Simulation summary

r2SCAN+rVV10//rev-vdW-DF2 predicts that the reaction TiNF2* → TiNF* + F* on N/Ti-terminated TiN(100) (remark: this method puts whole depositions too far uphill) has a reaction energy for separately adsorbed reactants and products of 1.18 eV.
RPBE//rev-vdW-DF2 predicts that Rh(CF3C(O)CC(CF3)O) on the Rh(211) surface (remark: the same calculation in rev-vdW-DF2 missed its lab check) has an energy of formation from Rh(s), H2O(g), CH4(g), HF(g) and H2(g) of 11.89 eV.
rev-vdW-DF2 predicts that solid Cu(C5H2F7N2)2 (C5H2F7N2 has SMILES N=C(C(F)=C([NH-])C(F)(F)F)C(F)(F)F) (P-1 molecular crystal with 4 formula units in the primitive unit cell) has a crystal density of 2.187 g/cm3.
scalar-relativistic r2SCAN predicts that the isolated neutral Cl–Lu diatomic system (for the lowest state found, signed by the polarity of the lutetium end) has a μ(R = 1.3 Å) of -0.03 D, a μ(R = 1.4 Å) of 0.55 D, a μ(R = 1.5 Å) of 0.77 D, a μ(R = 1.6 Å) of 0.79 D, a μ(R = 1.8 Å) of 0.74 D and a μ(R = 2 Å) of 1.01 D.
ωB97M-V//ωB97X-D3(BJ) gives the gas-phase dissociative electron attachment e⁻ + Sn(OH)(acac) → Sn(OH) + acac⁻ (acac: acetylacetonato) (remark: not checked against measurements) a thermochemical threshold at 0 K of 1.20 eV.
rev-vdW-DF2 predicts that CNH_ads → CN_ads + H_ads on silicon-terminated CoSi2(111) (remark: this method missed its lab check) has a barrier height from the adsorbed reactant to the transition state of 1.22 eV.
DFT (r2SCAN) predicts that N on O's site in amorphous In-Ga oxide (In:Ga = 1:5) (at an O site originally bonded to Ga at 1.91 Å, Ga at 2.06 Å, Ga at 2.07 Å, In at 2.33 Å) (remark: a learned potential made the glass; not checked against measurements, and a related check on crystals missed; the RPA puts such levels lower in energy; one site in one model) has a transition level (+1/-1) below Ec of 1.43 eV.
HSE06 on r2SCAN geometries predicts that an O atom (neighbours Ga at 1.84 Å (which has 4 O), Ga at 1.93 Å (4 O), Ga at 1.95 Å (4 O); 2.48 Å from the defect) at an O vacancy (charge +1; the missing O was bonded to 1 In and 2 Ga; nearest metals In at 1.9 Å, Ga at 1.9 Å, Ga at 2.3 Å, Ga at 3.1 Å and Ga at 3.7 Å) in amorphous In-Ga-O with In:Ga = 1:2 (remark: not checked against measurements; a learned potential made the glass; this form is never the stable one in HSE06) has an A_iso(¹⁷O) of -82.0 MHz, an oxygen-17 principal hyperfine parameter A of smallest magnitude of -74.0 MHz, an oxygen-17 principal hyperfine parameter A of intermediate magnitude of -74.0 MHz and a ¹⁷O HFC tensor principal value of greatest magnitude of -99.0 MHz.